Simulation summary

Compound & Symmetry & Functional & Bulk modulus [GPa] \\
\hline
NbNiSn & F-43m & HSE06 & 160 \\
BaSr$_{3}$O$_{3}$ & R3m & MACE-MPA-0+D3(BJ) (machine-learned potential) & 27 \\
HgZn4TeS4 & P1 & PET-OMAD-S (machine-learned potential) & 65 \\
SrIr$_{2}$As$_{2}$ & I4/mmm & PET-MAD-S 1.6 (machine-learned potential) & 89 \\
Cd$_{2}$Sn$_{2}$BiAs$_{3}$ & C2 & PBEsol & 47 \\
IrRuSi$_{2}$ & Pmn2$_{1}$ & PBEsol & 250 \\
MgHgSi2As3P & P1 & PET-OMAD-S+D3(BJ) (machine-learned potential) & 72 \\
SrPdF$_{6}$ & Fm-3m & PBEsol & 51 \\